Simulation summary

[SevenNet-0 (machine-learned potential)] In4Bi2SeS7 (space group Cm) (remark: doubtful: the cell and its end members may not have kept one structure): energy of mixing from In2BiS4 and In2BiSe4 in the Imma structure = -0.219 meV/atom
[r2SCAN meta-GGA] MgCu4In (space group No. 216), Ag_Cu defect, 1 in 16: density of states within about 0.4 eV of the Fermi level = 0.381 states/eV per atom
[r2SCAN meta-GGA] CsBr2 (space group I4/mmm), (110) surface, 3.4 Å film: calculated band gap = 2.49 eV
[DFT (PBEsol)] Mg5Ag4Zn(101) surface (space group No. 123), 9.8 Å film: surface energy = 1.16 J/m²
[HSE06 hybrid DFT] Mg2Ni3O8 (space group No. 12), Rh_Ni defect (site 1 of 2), 1 in 6: lattice constant a = 10.01 Å, lattice constant b = 5.567 Å, lattice constant c = 4.830 Å, mean distance from the doped site to its 6 nearest neighbours = 1.960 Å, change in volume per atom = 2.349 %
[HSEsol] Y2Cu2Te (space group No. 187): density of states within about 0.4 eV of the Fermi level = 0.518 states/eV per atom
[SG4] Mg4PdBi (space group No. 15), V_Mg⁰ defect (4-fold site), 24-atom cell: density of states within about 0.4 eV of the Fermi level = 0.364 states/eV per atom
[optB88-vdW] La2GaAlSi4 (space group Amm2) (remark: doubtful: it includes the strain energy of another functional's geometry): formation energy = -0.35 eV per atom
[DFT (PBEsol)] Ag2GaBO4 (space group No. 82), Zn_Ga defect, 1 in 5: net spin moment of the cell = 0.978 μB, largest spin moment on one atom = 0.068 μB
[r2SCAN+SOC] SrAg2GeS4 (space group I222), (001) surface, 7.6 Å film: ionization potential = 5.61 eV
[PET-OMAD-S (machine-learned potential)] ZrAg2 (space group No. 139): volume = 18.3 Å³ per atom
[r2SCAN+SOC] Hf4InC2As (space group P-6m2), (11-20) surface, 5.0 Å film: density of states within about 0.2 eV of the Fermi level = 0.513 states/eV per atom